First-principles data

RPBE//r2SCAN+rVV10 run on amorphous SiO2 with 4.1 OH per nm², etch step (*O)3SiF + FNO(g) → (*O)2SiF2 + *ONO (FNO breaking the Si-O back bond), at the Si that starts bonded to F at 1.58, O at 1.60, O at 1.61 and O at 1.63 Å, whose 1.60 Å bond breaks, 1.45 nm² cell (remark: not checked against measurements; one patch of a glass that a learned potential made; one site of one small amorphous model; the reference surface relaxed to a lower form; the surface is metastable, as it has a lower form) finished: E_ads of the reactant (negative if bound) = 0.04 eV, product energy minus the sum of the isolated reactant energies = 0.60 eV, product energy relative to the separated reactants at the best site found = -1.02 eV
HSE06-D3(BJ)//r2SCAN+rVV10 with a ωB97M-V cluster correction run on Si(111) capped by a monolayer of Cl, one on each topmost Si, etch step H(g) → H (on the site's own Si), with the surface's Si-Si (the named bond) parted (the first reaction of H• near the Si-Si back bond of (*Si)2SiCl2; once the site has reacted with 1 Cl2), 1.15 nm² cell (remark: not checked against measurements; an adsorbed atom starts beneath the surface; includes the strain of a crowded layer) finished: reactant adsorption energy before reaction (negative means binding) = 0.03 eV